Calculated properties

r²SCAN+rVV10 predicts that wurtzite GaN alloyed with Gd at 33.3% of the cation sites (ε = +2% (biaxial), (0001) film, Ga32Gd16N48 SQS supercell, collective wurtzite-to-wurtzite inversion via the layered-hexagonal geometry) has a ferroelectric polarization Ps along c, half of the total reversal 2P_s of 97.7 μC/cm2, an average anion displacement relative to the cations of 1.083 angstrom and an average effective charge carried by an anion during switching of -3.08 e.

r²SCAN+rVV10 gives cation-deficient wurtzite Zn0.67Mg0.33O with 6.25% of cation sites vacant to compensate Al on 12.5% of cation sites (zero stress, one Zn23Mg16Al6O48 SQS supercell, coherent switching path through the planar layered-hexagonal structure) a ferroelectric polarization Ps along c, half of the total reversal 2P_s of 80.2 μC/cm2, an average anion displacement relative to the cations of 1.130 angstrom and an average effective charge carried by an anion during switching of -2.02 e.